With HSE06 hybrid DFT, we obtain for rhombohedral NaRhSe2 (No. 166) a calculated electronic band gap of 1.63 eV.
Calculations on a sheet of ZrVSe4 (P2/m) (2 layers) with HSE06+D3(BJ) yield a calculated electronic band gap of 0.00 eV.
With r2SCAN meta-GGA, we obtain for stannite Cu2ZnSnS4 a calculated electronic band gap of 0.33 eV.
With optPBE-vdW, we obtain for the (100) surface plane of tetragonal Rh3Ni (No. 139) (7.4 Å thick film) a calculated electronic band gap of 0.00 eV.
Calculations on monoclinic Cd2Ga8P8SeS (No. 6) with HSE12s yield a calculated electronic band gap of 2.30 eV.
Calculations on the (11-20) surface plane of rhombohedral FrCrSe2 (No. 160) (7.7 Å thick film) with HSE06 hybrid DFT yield a calculated electronic band gap of 0.96 eV.
With MVS, we obtain for rhombohedral MnIr2Al4 (No. 166) a calculated electronic band gap of 0.00 eV.
Calculations on the (101) surface of Mo4Rh5Zn (P4/mmm) (10.8 Å film) with HISS yield a calculated electronic band gap of 0.00 eV.